Computed values

the aqueous cleavage of the Si-O bond of Si(OSiH3)3-OH (a cluster model of SiO2) by water (helped by ethylenediamine), 3 further explicit waters, etchant at 1 mol/L, associative path by ωB97M-V/SMD//B3LYP-D4 (remark: this method missed its lab check) → electronic energy of the pre-reaction complex with respect to the separated reactants -71.6 kJ mol⁻¹, electronic energy of TS1 (Si–O bond formation and H transfer) relative to the separated reactants -25.7 kJ mol⁻¹, electronic energy of the first intermediate (adduct) relative to the separated reactants -39.1 kJ mol⁻¹, electronic energy of the hydrogen-transfer transition state (TS2) referenced to the infinitely separated reactants -37.7 kJ mol⁻¹, electronic energy of the adduct intermediate IM2 with respect to the separated reactants -66.3 kJ mol⁻¹, electronic energy of TS3 (H transfer) relative to the separated reactants -26.1 kJ mol⁻¹
H/Ge(111) at a coverage of one H on every top-layer Ge atom, etch step (*Ge)GeH2Cl + HCl(g) → *GeH + GeH2Cl2(g) (HCl breaking the last Ge-Ge back bond), 1.25 nm² surface cell by r2SCAN+rVV10 (remark: not checked against measurements) → binding energy of the reactant to the surface (negative if bound) -0.25 eV, E(separated products) − E(separated reactants) -0.03 eV, reaction energy before product desorption (relative to isolated reactants) -0.25 eV, desorption energy E_des of the volatile product 0.23 eV
Cu in place of one Al atom 2.9 Å below the Al-terminated NiAl(100) surface by BEEF-vdW on rescaled rev-vdW-DF2 geometries (remark: the same calculation in rev-vdW-DF2 missed its lab check on pure metals) → segregation energy relative to the equivalent site 5.7 Å below the surface (negative if this site is favored) -0.21 eV
theta-alumina, N-N pair (NO–NO), charge -1, spin 1/2, on the O site with 3 Al at a mean 1.79 Å and the O site with 3 Al at a mean 1.79 Å, about C2h symmetry, nucleus: O with 3 Al at 1.75 to 1.87 Å, 3.04 Å from the atom with the most spin, mean of 2 alike by r2SCAN on HSE06 geometries (remark: this charge is never the stable one) → electric quadrupole interaction constant eQV_zz/h of O-17 3.84 MHz, Voronoi spin population of the atom 0.011 electrons
protonolysis reaction TiBr2Cl2(g) + HCl(g) → TiBrCl3(g) + HBr(g) by PW6B95-D3(BJ)//ωB97X-D3(BJ) (remark: the same calculation in ωB97M-V missed its lab check on activation energies) → ΔH‡ (298 K, singlet path, vs. separated reactants) 51.8 kJ mol⁻¹
Al(CH3CH(CH2)CH3)3F* decomposition to Al(CH3CH(CH2)CH3)3* + F* on the Al termination of RuAl(100) by optB88-vdW//rev-vdW-DF2 (remark: this method puts whole depositions too far uphill) → reaction energy at infinite separation of the adsorbed species 0.48 eV
zinc-blende GaAs (F-43m), Ta on Ga's site, charge 0, spin 1, about Td symmetry, nucleus: As with 4 Ga at 2.45 to 2.46 Å, 6.2 Å from the atom with the most spin, mean of 12 alike by PBEsol on HSE06 geometries (remark: the isotropic part lacks core polarization; in a test radical the isotropic part was over 25% off the all-electron value) → isotropic part of the ⁷⁵As hyperfine interaction 5.96 MHz, ⁷⁵As dipolar hyperfine coupling A_dip (A∥ = A_iso + 2A_dip) 0.54 MHz
the first transition state in the aqueous oxidation of the Si-Si bond of SiH2F-SiH3 (a cluster model of silicon) by H2O2 with NH3, 3 further explicit waters, etchant at 1 mol/L, its parts already together, multistep oxidation; at this point: Si-O forms and 2 H transfers by B3LYP-D4/C-PCM → Si–Si_LG distance (LG: leaving group) 2.357 Å, imaginary-mode frequency νi (magnitude) 988 cm⁻¹, forming Si–O bond distance 2.118 Å, angle of the bond being formed to the leaving-group bond 85 deg
adsorbed cyclo-C(CH2O)CHCHCHCH on the (100) surface of iridium by RPBE//rev-vdW-DF2 (remark: the same calculation in rev-vdW-DF2 missed its lab check) → ΔEf (vs. H2O(g), CH4(g), H2(g)) 6.78 eV
SnF4(001), reaction Sn(SCH3)* + F* + CH3SH(g) → Sn(SCH3)2* + HF(g) at a top Sn atom (originally bonded to 6 F), 1.65 nm² cell by HSE06-D3(BJ)//r2SCAN+rVV10 (remark: not checked against measurements; a state may be metastable) → ΔE_rxn for the ligand-uptake step 0.12 eV
amorphous In-Zn oxide (In:Zn = 2:1), Zn atom (bonded to 4 O; 2.62 Å from the defect) at interstitial H (charge +1; as a hydroxyl; nearest metals Zn at 2.4 Å, Zn at 2.5 Å, In at 2.6 Å, Zn at 2.6 Å and Zn at 3.0 Å) by HSE06 on r2SCAN geometries (remark: such values missed their lab check; a learned potential made the glass) → ⁶⁷Zn quadrupole coupling C_Q (eQV_zz/h) 25.8 MHz
amorphous mixed oxide of indium, gallium and zinc in the atomic proportions 5:1:6, Zn atom (bonded to 5 O; 3.64 Å from the defect) at an O vacancy with one H 2.0 Å away (charge -1; as H on metal; the missing O was bonded to 1 In, 1 Ga and 1 Zn; the metals nearest to the vacant site are Zn at 1.6 Å, Ga at 1.7 Å, In at 2.3 Å, Zn at 3.4 Å and In at 3.4 Å) by HSE06 on r2SCAN geometries (remark: such values missed their lab check; a learned potential made the glass; it may ionize in a larger cell; metals trap two of the electrons, and in HSE06 such forms are almost never as stable as charge +1) → ⁶⁷Zn quadrupole coupling C_Q (eQV_zz/h) -24.8 MHz